First-principles data

bare Pt(111), C atom (in CH3; bonded to 3 H, and to Pt of the surface) of reacted SiMe3(NHSiMe3) (split into C5H16NSi2 (on Pt) and CH3 (on Pt)), coverage 0.94 per nm² | PBEsol ΔSCF on r2SCAN+rVV10 geometries (remark: its lab check passed, but had no case like this; other products may be lower) | C 1s core-level binding energy relative to EF (calibrated against one experimental peak) 283.31 eV
o-hafnia (Pca2₁), (Y_Hf–Al_Hf) defect complex, charge -1, spin 1/2, about C1 symmetry, nucleus: Hf with 7 O at 2.02 to 2.29 Å, 2.29 Å from the atom with the most spin | PBEsol on HSE06 geometries (remark: this charge is never the stable one; the electron may be partly the host's own; the isotropic part lacks core polarization) | ¹⁷⁷Hf Fermi contact hyperfine interaction -7.67 MHz | ¹⁷⁷Hf anisotropic hyperfine parameter b (A∥ = a + 2b) -0.15 MHz
aqueous-phase oxidation of Ge(SiH₃)₂(OH)-SiH₃ (a model cluster for SiGe) with H₂SO₅ at the Ge-Si bond, one-step oxidation by 1 molar preassociated etchant with 3 added explicit waters | LC-ωPBE-D3(BJ)/SMD//B3LYP-D4 (remark: this method missed its lab check) | Gibbs free energy of association of the separated reactants into the reactant complex at 25 °C 8.1 kJ mol⁻¹ | ΔG‡ (separated-reactant reference), Ge-O and Si-O formation with Ge-Si and O-O rupture and 2 H transfers, 25 °C 93.5 kJ mol⁻¹ | G(product complex) − G(separated reactants) at 25 °C -439.1 kJ mol⁻¹
WSi2 (I4/mmm), free-standing 2.04 nm diameter [100] nanowire, 78 atoms per repeat, as W26Si52, 300 K, current along the wire, by projection on atomic spheres | r²SCAN (remark: magnetic here, unlike the bulk, perhaps spuriously; functionals differ widely on its moments; its moments gain little, and may vanish with more k-points) | ballistic conductance projected onto the under-coordinated atoms, normalised to the total 63.0 %
In-O cleavage reaction in the wet etch of In silicate by aqueous HF₂⁻ (model cluster In(OH)₂(H₂O)-OSi(OH)₃), plus 3 explicit H2O, etchant conc. 1 M, route beginning with attachment of the incoming group to the metal | r2SCAN-D4/SMD//B3LYP-D4 (remark: this method missed its lab check; the metal has fewer neighbors than in many solids, so may react far more easily than its film; the metal may hold too few waters; ωB97M-V's barriers on metals are below measured ones; forms with a further bridge, which can be much lower, were left out) | effective activation Gibbs energy at 25 °C (maximum rise above the lowest preceding minimum, reactants included) 32.4 kJ mol⁻¹ | lg(k/s⁻¹) per bond from Eyring theory at 25 °C and c(etchant) = 1 mol/L 7.1
MoO₂Br₂ adsorbate on the silicon-terminated (110) face of Mo₃Si already covered by 8.9 additional silicon atoms per square nanometer, 1.35 nm² of surface per periodic cell | rev-vdW-DF2 | Bader charge on the adsorbate (net) -2.58 e | Δφ on adsorption 0.23 eV | harmonic ν_max of the adsorbate 658 1/cm
amorphous In-Ga-Zn oxide (In:Ga:Zn = 4:1:1), O atom (bonded to 2 In and 1 Ga; 3.20 Å from the defect) at interstitial H (charge -1; as H on metal; nearest metals In at 1.8 Å, In at 3.1 Å, In at 3.4 Å, In at 3.5 Å and In at 3.5 Å) | r²SCAN (remark: such values missed their lab check; a learned potential made the glass; usually not the lowest form at this charge) | ¹⁷O quadrupole coupling C_Q (eQV_zz/h) 5.13 MHz | asymmetry parameter of the nuclear quadrupole interaction 0.62
wurtzite zinc(II) oxide, Cr_Zn, total magnetic moment 2 μB for q = +2 and 3 μB for q = +1 | HSE06 + one-dimensional multiphonon theory (remark: from an extrapolated curve; other routes probably dominate; such values missed their lab check badly, and real capture can be far faster) | σn (direct multiphonon, 300 K, q = +2) 2.7e-16 cm² | σn (direct multiphonon, 150 K, q = +2) 5.7e-16 cm² | σn (direct multiphonon, 450 K, q = +2) 1.6e-16 cm² | electron capture coefficient Cn at 300 K by direct multiphonon capture, initial charge state +2 6.3e-09 cm³/s | local Arrhenius activation energy of the electron-capture cross-section σn at about 300 K, trap charge +2 before capture -0.03 eV
hydroxylated rutile SnO2(110), with 4.7 terminal OH and 4.7 bridging OH per nm², reaction O-H* + TiCl4 → O-TiCl3* + HCl (first ligand exchange), 1.29 nm² cell | rev-vdW-DF2//r2SCAN+rVV10 (remark: r2SCAN+rVV10 missed its lab check on barriers; includes a rearrangement after desorption; sensitive to the slab's thickness; the saddle may be that of another motion) | energetic span δE, max(Ej − Ei) with state j after state i, desorption included 0.75 eV
amorphous InGaO_x (In/Ga = 1/5), O atom (of a hydroxyl; neighbours Ga at 1.91 Å (which has 4 O), Ga at 1.95 Å (5 O); H at 0.992 Å; 0.99 Å from the defect) at interstitial H (charge +1; as a hydroxyl; nearest metals Ga at 2.3 Å, Ga at 2.5 Å, Ga at 2.6 Å, Ga at 2.7 Å and Ga at 2.9 Å), broadening = 1 eV, energy calibrated to expt. ZnO peak | LAK with a full core hole on r2SCAN geometries (remark: not checked against measurements; a learned potential made the glass) | σ_peak (O K-edge absorption, 1st of 3 peaks) 1.29 Mb | O K-edge absorption cross section at the 2nd of 3 peaks 1.02 Mb | O K-edge XAS peak height (absolute cross section, 3rd of 3 peaks) 0.91 Mb
amorphous InGaZnO_x (In/Ga/Zn molar ratio 3/2/1), O atom (bonded to 2 In and 2 Ga; 3.85 Å from the defect) at an O vacancy holding two H (charge 0; as two H on metals; the missing O was bonded to 3 In and 1 Ga; nearest metals In at 2.1 Å, Ga at 2.2 Å, In at 2.4 Å, In at 2.4 Å and Ga at 3.7 Å) | r²SCAN (remark: such values missed their lab check; a learned potential made the glass) | ¹⁷O quadrupole coupling C_Q (eQV_zz/h) -1.27 MHz | asymmetry parameter of the nuclear quadrupole interaction 0.68
sphalerite zinc(II) selenide, Ti_Zn, lowest-energy configuration for each charge state | r²SCAN (remark: not checked against measurements) | principal value of the isotropic elastic dipole tensor, P, for q = 0 (positive = expansive) 3.4 eV
alpha-aluminum oxide (R-3c), Au_Al, charge 0, spin 1, about C3 symmetry, nucleus: Al with 6 O at 1.86 to 2.00 Å, 2.74 Å from the atom with the most spin | HSE (remark: the isotropic part lacks core polarization) | isotropic component of the aluminum-27 hyperfine interaction -4.37 MHz | axial part b of the aluminum-27 hyperfine interaction (A∥ = A_iso + 2b) 0.49 MHz
clean Si(100)-p(2×2) (buckled dimers) + 10.2 Cl/nm², one impact of a neutral 15 eV Ar atom, incident normally, aim point 0.1 Å from the uppermost atom, Cl, path passing Cl 1.0 Å above the top at 0.10 Å and Si at the top at 1.68 Å, slab at 0 K, depth is distance below the host's highest atom, negative above it | r2SCAN molecular dynamics (remark: one trajectory, not a mean) | projectile depth position (t = 107.2 fs) -2.39 Å | projectile depth position (t = 149.2 fs) -2.44 Å | projectile depth position (t = 233.2 fs) -2.56 Å | projectile depth position (t = 359.2 fs) -2.72 Å | projectile depth position (t = 485.2 fs) -2.87 Å | projectile depth position (t = 569.2 fs) -2.98 Å
monoclinic zirconium dioxide (P2₁/c), Pd_Zr, total magnetic moment 0 μB for q = 0 and 1 μB for q = -1 | DD-r2SCAN (remark: such barriers missed their lab check, and real ones can be far lower) | Marcus barrier height for electron trapping at the defect with charge 0 1.00 eV
Ir(111) with no preadsorbed species, band of the antisymmetric Ru-C stretch of CH bonded to two C and Ru (mixed with the skeletal bend at CH bonded to two C and Ru; 2 modes per cell) at the reacting site after the step RuCp2 → Ru(C5H5)* + C5H5*, cell covering 1.0 square nanometres | GGA-PBEsol (remark: not checked against measurements; the product may have lower forms) | per-cell infrared absorption intensity for light polarized normal to the surface 0.1 km/mol
TaN(100) (cubic, clean, distorted), surface Ta atom (bonded to 4 N, and to C of the adsorbate; 0.7 Å below the adsorbate-free surface's top heavy atom; one of 2 alike) beside reacted CF (split into C (on N and Ta) and F (on Ta)), adsorbed at a surface density of 0.65 × 10¹⁴ per cm² | r2SCAN ΔSCF on r2SCAN+rVV10 geometries (remark: its lab check passed, but had no case like this; the thin slab distorts; the surface is metastable, as it has a lower form; the slab is probably too thin, so it may be 0.4 eV off; its calibration, in a metal, may not carry over; other products may be lower) | Ta 4f7/2 core-level binding energy relative to EF (calibrated against one experimental peak) 23.64 eV
amorphous In-Ga oxide (In:Ga = 1:2), Ga atom (neighbours O at 1.82, 1.84, 1.85 and 1.87 Å; nearest metal Ga at 3.01 Å; 2.05 Å from the defect) at an O vacancy (charge +2; the missing O was bonded to 1 In and 2 Ga; nearest metals Ga at 2.0 Å, Ga at 2.1 Å, In at 2.2 Å, Ga at 3.3 Å and Ga at 3.5 Å) | r2SCAN ΔSCF (remark: not checked against measurements; a learned potential made the glass; without the cell's charged background, about 0.2 eV higher per unit of positive charge) | Ga 2p XPS binding energy shift vs. the mean over Ga atoms in the defect-free film 0.44 eV
amorphous InGaZnO_x (In/Ga/Zn molar ratio 3/1/1), In atom (bonded to 6 O; 2.45 Å from the defect) at interstitial H (charge +1; as a hydroxyl; nearest metals Zn at 2.2 Å, In at 2.4 Å, In at 2.6 Å, Ga at 2.6 Å and In at 2.9 Å) | LAK on r2SCAN geometries (remark: such values missed their lab check, which had only other elements; a learned potential made the glass) | C_Q(¹¹⁵In) 164 MHz
CH₃ adsorbed at Co/Si-terminated CoSi(100) with 0.6 nm⁻² of pre-adsorbed iPr-dad, 1.56 nm² cell, iPr-dad: 1,4-diisopropyl-1,4-diazabutadiene | rev-vdW-DF2 | Bader charge on the adsorbate (net) -0.66 e | Δφ on adsorption -0.09 eV | harmonic ν_max of the adsorbate 3026 1/cm
amorphous InGaZnO_x (In/Ga/Zn molar ratio 5/1/6), In atom (bonded to 6 O; to 5 O without the defect; 2.88 Å from the defect) at interstitial H (charge -1; as a hydroxyl; nearest metals Zn at 2.2 Å, Zn at 2.4 Å, In at 2.5 Å, Zn at 2.7 Å and In at 2.7 Å) | r²SCAN (remark: such values missed their lab check, which had only other elements; a learned potential made the glass; it may ionize in a larger cell; metals trap two of the electrons, and in HSE06 such forms are almost never as stable as charge +1; the sign means little, as η is near 1) | C_Q(¹¹⁵In) 221 MHz | asymmetry parameter of the nuclear quadrupole interaction 0.92
reaction Co(iPr-dad)* → Co(CH3CH(CH3)NCHCNCH(CH3)CH3)* + H* on Co/Si-terminated CoSi2(110), iPr-dad: 1,4-diisopropyl-1,4-diazabutadiene | harmonic transition-state theory on RPBE//rev-vdW-DF2 (remark: the barrier may be too low, as DFT didn't follow the whole path; the barrier may be far too high, as the path may not begin at the reactant's lowest pose) | log10 of the forward rate constant in s⁻¹ at 200 °C 8.2 | log10 of the forward rate constant in s⁻¹ at 300 °C 9.2 | log10 of the forward rate constant in s⁻¹ at 400 °C 10.0 | log10 of the backward rate constant in site⁻¹ s⁻¹ at 300 °C and unit coverages 7.8
atomic Cl adsorbed on Si-terminated C54-TiSi2(111) precovered with 1.7 C6H6 per nm², 1.82 nm² of surface per periodic cell | r2SCAN+rVV10//rev-vdW-DF2 (remark: the same calculation in rev-vdW-DF2 missed its lab check on clean surfaces) | Ead (negative = bound) -3.38 eV
HCO adsorbed on Ru(10-15) precovered with 2,3-dimethylbutadiene at 1.2 molecules per nm², 1.69 nm² cell, dmbd: 2,3-dimethylbutadiene | RPBE//rev-vdW-DF2 (remark: the same calculation in rev-vdW-DF2 missed its lab check on clean surfaces) | E_f [CH₄(g)/H₂O(g)/H₂(g) reference] 1.51 eV
zincblende gallium(III) phosphide, Rh_Ga, total magnetic moment 0 μB for q = +2 and 1 μB for q = +1 | HSE (remark: such barriers missed their lab check, and real ones can be far lower) | classical activation energy for hole capture at charge +1, from the CC diagram 0.02 eV | Marcus barrier height for hole trapping at the defect with charge +1 0.02 eV
an extra Ir atom in amorphous Sc2O3, charge +1, Fermi level at mid-gap, mean over cells' lowest sites | r²SCAN (remark: not checked against measurements; a learned potential made the glass) | E_sol vs. bulk Ir 2.75 eV | insertion energy relative to an isolated Ir atom -4.35 eV
the gas-phase oxidative addition Rh(CH2CHCH2)(CO)2 + HBr → RhH(CH2CHCH2)Br(CO)2 | ωB97X-D3(BJ) (remark: the path may end in a higher isomer of the product) | internuclear distance R(Br-H) of the ruptured bond in the reaction product 4.12 Å | Mayer bond index for the cleaved Br-H bond in the product 0.07 | length of the new rhodium–bromine bond in the reaction product 2.57 Å | Mayer bond order of the product's new rhodium–bromine bond 0.80 | length of the new rhodium–hydrogen bond in the reaction product 1.55 Å | Mayer bond order of the product's new rhodium–hydrogen bond 0.83
SiHI₂ on Si-terminated tetragonal MoSi₂(112) in the presence of preadsorbed iodine (5.6 × 10¹⁴ atoms/cm²), 1.24 nm² of surface per periodic cell | RPBE//rev-vdW-DF2 (remark: the same calculation in rev-vdW-DF2 missed its lab check on clean surfaces; the surface itself rearranges; the layer rearranges into a higher form than its reference, and a lower one may exist; the search may have missed a lower arrangement of the layer) | E_f [HI(g)/SiH₄(g)/H₂(g) reference] 0.38 eV
interstitial F in a stack of amorphous HfO2 between TiN(001) electrodes, 9.1 Å from the electrode's outer plane at interface 2, in the amorphous HfO2, 8.6×10¹³ per cm² | LAK (remark: one site in one model; the defect moves or rebonds away from this site) | defect charge state in electronic equilibrium with the electrode -1 e | number of electrons transferred from the defect to the electrode (Bader) -0.42 | net atomic charge of F from Bader analysis -0.82 e
HZO (Pc), (W_Hf–La_Hf) defect complex, alloy with ordered site occupancies, energetically preferred defect structure taken separately for each charge | HSE (remark: the supercell may bias an open shell's anisotropy; its two charges lie on unlike sites or axes; it may have changed its form; not checked against measurements) | Fermi level above EV at which the stable charge state changes between 0 and -1, with +2% biaxial strain in the (001) plane 3.773 eV
amorphous In-Ga-Zn oxide (In:Ga:Zn = 5:1:3), O atom (bonded to 4 In; 3.03 Å from the defect) at interstitial H (charge +1; as a hydroxyl; nearest metals Ga at 2.3 Å, In at 2.5 Å, Ga at 2.8 Å, In at 2.9 Å and Zn at 3.0 Å) | LAK on r2SCAN geometries (remark: such values missed their lab check; a learned potential made the glass; includes a lasting rearrangement of the glass; the sign means little, as η is near 1) | ¹⁷O quadrupole coupling C_Q (eQV_zz/h) 1.33 MHz
wurtzite beryllia, Ir_Be | r²SCAN (remark: the spin is unsure) | no. of unpaired e⁻ (charge -5) 0.0 | μ_Ir in the PAW sphere at defect charge state q = +2 0.62 Bohr magnetons | μ_Ir in the PAW sphere at defect charge state q = +1 1.34 Bohr magnetons | μ_Ir in the PAW sphere at defect charge state q = -1 1.45 Bohr magnetons | μ_Ir in the PAW sphere at defect charge state q = -2 0.77 Bohr magnetons